First-principles data

Crystal  Symmetry  Method  Quadrupole coupling size (Pd) [MHz]  Highest NQR line (Pd) [MHz]
VNi6Pd  P4/mmm  r2SCAN meta-GGA  4.89  1.47